First-principles data

LAK gives cubic Zr4BN3 (Pm-3m, No. 221) a near-Fermi-level density of states (DOS, window half-width ≈ 0.2 eV) of 0.297 states/eV per atom.
r2SCAN+SOC gives Sc3In4Si2 (P-62m) a near-Fermi-level density of states (DOS, window half-width ≈ 0.2 eV) of 0.498 states/eV per atom.
r2SCAN meta-GGA predicts that Cu2SnTe3 (Imm2) has a near-Fermi-level density of states (DOS, window half-width ≈ 0.2 eV) of 0.093 states/eV per atom.
r2SCAN-L predicts that VNi2Zn (P4/mmm) has a near-Fermi-level density of states (DOS, window half-width ≈ 0.2 eV) of 0.662 states/eV per atom and a mean magnitude of the group velocity on the Fermi surface of 3.716 10⁵ m/s.
DFT (PBEsol) predicts that hexagonal MoNiGe (P-6m2, No. 187) has a near-Fermi-level density of states (DOS, window half-width ≈ 0.2 eV) of 1.095 states/eV per atom, a mean magnitude of the group velocity on the Fermi surface of 2.417 10⁵ m/s, a GH of 88.34 GPa, an E_VRH of 234.4 GPa, a single-crystal elastic constant C11 of 344.9 GPa and a single-crystal elastic constant C12 of 204.1 GPa.
HSE03 predicts that hexagonal YPd2Al (P6_3/mmc, No. 194) (+2.25% shear strain between [11-20] and [1-100]) has a near-Fermi-level density of states (DOS, window half-width ≈ 0.2 eV) of 0.486 states/eV per atom, a strain-induced change in total energy of 0.534 meV atom⁻¹ and a τ of 0.552 GPa.
DFT-LDA predicts that orthorhombic Ba2Cd3AgGe4 (C222, No. 21) (remark: doubtful) has a near-Fermi-level density of states (DOS, window half-width ≈ 0.2 eV) of 0.203 states/eV per atom.
DFT (PBEsol) predicts that rhombohedral La2CoSn (R3m, No. 160) (-0.8% biaxial strain in the (11-20) plane) has a near-Fermi-level density of states (DOS, window half-width ≈ 0.2 eV) of 0.891 states/eV per atom, a mean magnitude of the group velocity on the Fermi surface of 2.459 10⁵ m/s, a strain-induced change in total energy of 0.737 meV atom⁻¹ and a mean biaxial stress (tension positive) of -0.614 GPa.